Simulation summary

compound & symmetry & method & remark & excess enthalpy over a mechanical mixture of R3 CoNi$_3$GeSi$_3$ and R3 CoRu$_3$GeSi$_3$ [meV atom⁻¹] \\
\hline
RuNi$_5$Co$_2$Ge$_2$Si$_6$ & P1, no. 1 & HSE & doubtful: it includes the strain energy of another functional's geometry & -7.207 \\